Simulation summary

rutile TiO2 with 1 Mg for Ti and 1 W for Ti in 16 formula units, lowest arrangement found, stress-free, space group Fmm2 by r²SCAN+rVV10 (remark: not checked against measurements) => W effective coordination number 5.9, maximum displacement of tungsten atoms from their ideal sites 0.03 angstrom, mean Mg–X distance (X = bonded atom) 2.042 angstrom, minimum first-shell bond length R_min of Mg 2.027 angstrom, Mg effective coordination number 6, maximum displacement of magnesium atoms from their ideal sites 0.01 angstrom
a-In–Ga–Zn–O with cation ratio In:Ga:Zn = 2:3:1, In atom (bonded to 6 O at 2.09 to 2.61 Å), melt-quench model no. 7, without defects by r²SCAN with semicore states (remark: such values missed their lab check, which had only other elements; a learned potential made the glass) => C_Q(¹¹⁵In) 196 MHz
the reaction Al(C2H5)2(dmap)* → Al(C2H5)2* + dmap* on Al/Cu-terminated θ-CuAl2(101), dmap: 1-dimethylamino-2-propoxide by harmonic transition-state theory on rev-vdW-DF2 (remark: this method missed its lab check on barriers) => log10 k_fwd (s⁻¹) at 200 °C 5.1, log10 k_fwd (s⁻¹) at 300 °C 6.3, log10 k_fwd (s⁻¹) at 400 °C 7.3, log10 of the site-normalized backward rate constant in s⁻¹ at unit coverages, 300 °C 6.7, log10 of the fraction of gas-phase collisions with the surface that lead to reaction at 300 °C 0.0
H interstitial near the SiO₂/4H-SiC(112̄0) interface, d = 1.5 Å into 4H-SiC (interface 1), q = +1: 1 C + 1 Si bonded, q = -1: 2 Si bonded by HISS (remark: one site in one model; shallow levels aren't counted) => stable charge state at the VBM of 4H-SiC 1 e, stable charge state for E_F at the 4H-SiC conduction band minimum -1 e
subsurface O interstitial in W(110), weakest-bound O at 5.3 atoms/nm² (3/cell), most stable subsurface site at depth ≤ 2.15 Å, others still adsorbed by BEEF-vdW on rescaled rev-vdW-DF2 geometries (remark: the same calculation in rev-vdW-DF2 missed its lab check on pure metals; metastable, as a structure with another adatom moved lies lower) => energy with respect to surface-adsorbed O 4.23 eV
amorphous In-Zn oxide (In:Zn = 1:2), O atom (bonded to 3 In and 1 Zn; 3.23 Å from the defect) at interstitial H (charge +1; as a hydroxyl; nearest metals Zn at 2.2 Å, Zn at 2.5 Å, In at 2.6 Å, In at 2.6 Å and In at 2.8 Å) by r2SCAN (remark: such values missed their lab check; a learned potential made the glass) => ¹⁷O QCC (C_Q) -2.06 MHz, η_Q 0.60
alpha-Ga2O3 (R-3c), Cl on O's site, charge +1, no free-carrier scattering, 1e20 defects/cm³, averaged over directions by HSE06 (partly with r²SCAN force constants) + T-matrix and Boltzmann transport (remark: the same calculation in r2SCAN missed its lab check on dopants that give free carriers; the defect's scattering is probably a little low) => κ_ph at 300 K for a 20 nm phonon-boundary scattering length 5.25 W/(m K), κ_ph at 300 K for a 100 nm phonon-boundary scattering length 7.82 W/(m K), κ_ph at 300 K for a 1000 nm phonon-boundary scattering length 11.3 W/(m K)
interstitial H in amorphous In-Ga-Sn oxide (In:Ga:Sn = 4:1:1), 155-atom sample no. 5 by HSE06 (relaxed in HSE06) (remark: a learned potential made the glass; the activation energy is too high, to judge by measurements on In-Ga-Zn oxides) => long-range migration enthalpy E_m from the ground-state site, q = +1 1.44 eV
interstitial H in amorphous In-Ga-Mg oxide (In:Ga:Mg = 1:1:1) by HSE06 (relaxed in HSE06) (remark: a learned potential made the glass; not checked against measurements; some of its traps are shallow in r2SCAN, and may ionise in a larger cell) => SD over sites of E(OH beside 2 trapped e⁻) − E(hydride) at q = -1 0.40 eV
zincite (zinc(II) oxide), defect pair of Na at the Zn position and N at the O position, charge +2, spin 1, about C1 symmetry, nucleus: N with 1 O at 1.25 Å, 2 Zn at 2.08 to 2.10 Å and 1 Na at 2.77 Å, part of the defect and with the most spin by HSE06 => p-orbital spin population in the atom's PAW sphere 0.787 electrons
amorphous Al2O3 on amorphous In3GaZn2O8, In atom (bonded to 5 O at 2.04 to 2.48 Å; 4.1 Å from the defect's centre; 1.1 Å into the amorphous In3GaZn2O8 from the interface) at an O vacancy with added H (charge +3; 1.2 Å into the amorphous In3GaZn2O8 from the interface) in a stack by PBEsol ΔSCF on HSE06 geometries (remark: atoms' shifts narrowly missed their lab check; one small model of the interface; includes a wider rearrangement of the stack; atoms move off their sites; the passivant doesn't stay bonded at the defect; a final state kept from drawing electrons into an empty level) => In 3d BE shift (reference: mean peak position inside the amorphous In₃GaZn₂O₈, defect absent) 1.09 eV, In 3d ΔBE (initial-state part, ref. mean BE inside a-In₃GaZn₂O₈ without the defect) 1.10 eV, core-hole relaxation contribution to the In 3d chemical shift vs. the defect-free a-In₃GaZn₂O₈ interior average -0.01 eV
a-InGaZnO₄ with 6.9 surface OH sites per nm², band of the bend of OH bonded to Si (one mode per cell) at the reacting site after the step O-SiH2(NEt2)* + H2O → O-SiH2(OH)* + HNEt2 (earlier: SiH2(NEt2)2 binds at O-H and loses NEt2 as HNEt2), lateral cell size 1.2 nm² by PBEsol (remark: not checked against measurements; one small patch, and a learned potential made the glass; the product may have lower forms) => IR intensity per cell from the dynamic dipole normal to the surface 2.0 km/mol
hydroxylated monoclinic ZrO2(001), with 7.5 bridging OH per nm², Hf atom (in C6H16HfN2; bonded to 2 N, and to 3 O of the surface) of the adsorbed product of the step O-H* + O-Hf(NEtMe)3* → (O)2Hf(NEtMe)2* + HNEtMe (earlier: Hf(NEtMe)4 binds at O-H and loses NEtMe as HNEtMe), coverage 0.93 per nm² by PBEsol ΔSCF on r²SCAN+rVV10 geometries (remark: not checked against measurements; the product may have lower forms; less sure for a transition metal in a compound) => chemical shift of the Hf 4f7/2 binding energy relative to hafnium bonded to 4 nitrogen atoms in gaseous tetrakis(ethylmethylamido)hafnium 0.49 eV
hafnium zirconate (HfZrO₄) (#7), defect pair of an O-site vacancy and Si at the Hf position, polar orthorhombic phase, Hf and Zr in alternate (001) planes, charge -1, at a 3-fold site of O, C1 symmetry, atom: the defect's Si, with 2 O as neighbours by r2SCAN => Einstein frequency along the stiffest axis (all other atoms fixed) 448 cm^-1, ν̃_E (intermediate-stiffness axis, all other atoms fixed) 425 cm^-1, single-atom vibrational frequency in the softest direction with all other atoms frozen 201 cm^-1
gaseous NbF4(NEtMe)⁻, doublet, anion of: (ethylmethylamido)tetrafluoroniobium by ωB97X-D3(BJ) => largest angle subtended at Nb by F and N 112 °
HfSiO4 (I41/amd), Sn on Hf's site, net spin 1 μB at charge +1 and 0 μB at charge 0 by DD-r²SCAN (remark: such values missed their lab check) => effective vibrational quantum ħΩ at charge +1 along the generalized coordinate Q between charge states +1 and 0 30 meV, ΔE_rel at q = 0, initial geometry q = +1 1.69 eV, mean number of phonons emitted (Huang–Rhys factor) on relaxing in charge state 0 from the charge +1 geometry 45, effective vibrational quantum ħΩ at charge 0 along the generalized coordinate Q between charge states +1 and 0 33 meV, free-to-bound emission linewidth at 0 K (electron capture in charge state +1) 0.62 eV
Si₅₂N₅₆H₁₆ model of Si-rich a-SiN:H with 13% hydrogen content, one NH3 molecule, at one cell's bottleneck, in a ring of 8 Si and 7 N atoms, centred 1.47 Å from the nearest atom of the undisturbed glass, closest contact H to H 1.57 Å by r²SCAN+rVV10 (remark: the glass is a bond-switching model; for the intact gas, which may also react with the glass; one of the path's saddles is unconfirmed, so the barrier may be too low; a lower path may be missing) => jump length across the barrier 3.6 angstrom, greatest start-to-end displacement of an atom of the glass matrix in the activated hop 2.4 angstrom, E_m of that single hop from its higher-energy site (coarser settings) 1.61 eV, saddle-point energy of that single hop relative to its lower-energy endpoint (lower-precision settings) 3.60 eV
gas-phase insertion Pt(MeCp)(CH3)3 + SiHCl → Pt(SiHClCH3)(MeCp)(CH3)2 by r²SCAN-D4//ωB97X-D3(BJ) (remark: the same calculation in ωB97M-V missed its lab check on transition metals' reaction enthalpies) => reaction enthalpy ΔH_r (298 K) -347.3 kJ/mol
Ga-Zn-O in the amorphous phase (Ga:Zn at. ratio 5:1), Zn atom (bonded to 5 O at 1.89 to 2.44 Å), melt-quench model no. 3, without defects by r²SCAN with semicore states (remark: such values missed their lab check; a learned potential made the glass) => C_Q(⁶⁷Zn) -29.6 MHz
gaseous RuI2(CO)4, name: tetracarbonyldiiodoruthenium by G0W0@ωB97X-D3(BJ)//ωB97X-D3(BJ) (remark: not checked against measurements) => vertical ionization energy from occupied level 1 (counted from the HOMO, degenerate levels as one) 8.6 eV, vertical ionization energy from occupied level 2 (counted from the HOMO, degenerate levels as one) 8.9 eV, vertical ionization energy from occupied level 3 (counted from the HOMO, degenerate levels as one) 8.9 eV, vertical ionization energy from occupied level 4 (counted from the HOMO, degenerate levels as one) 9.1 eV, vertical ionization energy from occupied level 5 (counted from the HOMO, degenerate levels as one) 10.5 eV, vertical ionization energy from occupied level 6 (counted from the HOMO, degenerate levels as one) 10.7 eV
Hf solute at the Σ13 (431)/[1̄11] symmetrical tilt grain boundary of bcc Mo, solute on the Mo site 2.9 Å away from the interface plane, boundary area of 1.01 nm² per solute atom by r2SCAN (remark: this method missed its lab check) => E_seg relative to a substitutional site in bulk Mo (negative if bound) 0.15 eV
4H-carborundum (#186), defect pair of a C-site vacancy and Si on the C site, C_k–C_k site pair, M(q = -1) = 1 μ_B, M(q = -2) = 0 μ_B by DD-r²SCAN (remark: the same atoms are lower as another defect; it has rearranged away from the named sites) => charge-state transition level (2-/-) referenced to the VBM 2.94 eV, charge-state transition level (2-/-) under the CBM 0.56 eV
Ta₅N₆ (#193), Hf at the Ta position, lowest-energy inequivalent site by r2SCAN (remark: not checked against measurements; the ideal crystal is unstable in this method) => Hf impurity formation energy, referenced to bulk Hf and bulk Ta -1.97 eV
ferroelectric o-phase (Pca21) Hf₀.₅Zr₀.₅O₂ (001) layer between two grounded O-terminated IrO₂ (100) contacts, 8 cation planes thick, ordered alloy, rutile IrO2 strained to fit the film, abrupt single-domain model, polarization counted from cubic fluorite, with 1/2 O removed for each outermost cation at its top interface, polarized away from the top interface, at the interface that the polarization points toward by r²SCAN+rVV10 (remark: not checked against measurements; the film reconstructed here) => density of atomic contacts across the interface between film-side Zr and electrode-side O 6.3 per nm², minimum d(Zr–O) across the interface (film Zr, electrode O) 2.02 angstrom, average Zr–O contact length (Zr in the film, O in the electrode) 2.18 angstrom, density of atomic contacts across the interface between film-side Hf and electrode-side Ir 6.3 per nm², minimum d(Hf–Ir) across the interface (film Hf, electrode Ir) 2.67 angstrom, average Hf–Ir contact length (Hf in the film, Ir in the electrode) 3.23 angstrom
hydroxylated monoclinic HfO₂(1̄11) with 2.3 terminal and 2.3 bridging OH/nm², reaction O-H* + VOCl3 → O-VOCl2* + HCl (first ligand exchange), 1.31 nm² slab cell by ωB97M-V//r²SCAN+rVV10 (remark: not checked against measurements) => precursor-state adsorption energy before reaction (negative = bound) -1.75 eV, E_rxn (separated products vs. separated reactants) -1.19 eV, best-site reaction energy including product desorption, from separated reactants to separated products (best of the sites found) -1.83 eV
conversion of surface-bound NH₃ to surface-bound NH₂ and one H adatom on Ru(101̄5) with acac preadsorbed at an areal density of 1.8 nm⁻², 1.69 nm² cell, acac: acetylacetonate by RPBE//rev-vdW-DF2 (remark: not checked against measurements) => surface reaction energy ΔE, each adsorbate in its own cell -0.12 eV
In-Zn-O in the amorphous phase (In:Zn at. ratio 5:1), In atom (bonded to 5 O; 2.77 Å from the defect) at two interstitial H from a split H2 (charge 0; as one H on metal and a hydroxyl; the metals nearest to either H are In at 1.8 Å, Zn at 2.3 Å, Zn at 2.4 Å, In at 2.8 Å and In at 2.8 Å) by LAK on r²SCAN geometries (remark: such values missed their lab check, which had only other elements; a learned potential made the glass) => C_Q(¹¹⁵In) 299 MHz
O vacancy with added H and OH near the interface of SiO2 on Si(001) (model 2), in the silicon, 0.8 Å away from interface 1 by r2SCAN (remark: one site in one model; a lower structure may be missing; not checked against measurements) => passivation reaction energy (negative = exothermic) with H₂ and O₂ molecules as reservoirs, E_F at mid-gap of Si -3.46 eV, passivation reaction energy (negative if exothermic) from H2O (Fermi level at mid-gap of Si) -0.97 eV
Ba/W co-substituted ZrO₂ (monoclinic, P21/c) with cation fractions of 3.12% and 3.12%, respectively, zero external stress, random alloy modelled by one Zr₃₀BaWO₆₄ SQS by r2SCAN (remark: not checked against measurements) => average high-frequency dielectric constant ε_∞ 4.93
a shorted capacitor of polar (Pca21) Hf0.5Zr0.5O2 (001) between Ti-ended TiN(111) electrodes, 8 cation planes thick, ordered alloy, rock-salt TiN strained to fit the film, abrupt single-domain model, polarization counted from cubic fluorite, with 1/2 H added for each outermost cation at its top interface, polarized away from the top interface by spin-polarized r²SCAN+rVV10 on geometries relaxed without spin (remark: not checked against measurements; the film became distorted at an interface; the reference film became distorted at an interface; includes any change in the interface's reconstruction) => ΔE relative to the stoichiometric interface, H₂ reference at 0 K, uncorrected -0.61 eV per H added
zircon-type ZrSiO₄, defect pair of F at the O position and F at the O position, charge +1, spin 1/2, about C2 symmetry, nucleus: O with 1 Si at 1.61 Å and 2 Zr at 2.14 to 2.20 Å, 2.14 Å from the atom with the most spin, mean of 2 alike by HSE06 (remark: this charge is never the stable one) => principal component of A(¹⁷O) with the smallest absolute value 0.15 MHz, principal component of A(¹⁷O) with the second-largest magnitude 9.01 MHz, oxygen-17 hyperfine interaction tensor eigenvalue farthest from zero 9.33 MHz, core-polarisation term of the isotropic ¹⁷O HFCC 1.47 MHz
Si₃H₈(a) + Cl(a) → SiH₃SiH₂SiH₂(a) + HCl(a) step on the Si termination of HfSi(210) (axis lengths b < c < a) by harmonic transition-state theory on optB88-vdW//rev-vdW-DF2 (remark: the same calculation in rev-vdW-DF2 missed its lab check on barriers; an adsorbate has partly split; a reactant or product has no intact minimum) => base-10 logarithm of the per-site forward rate constant in s⁻¹ at 200 °C and unit coverages -7.0, base-10 logarithm of the per-site forward rate constant in s⁻¹ at 300 °C and unit coverages -3.3, base-10 logarithm of the per-site forward rate constant in s⁻¹ at 400 °C and unit coverages -0.7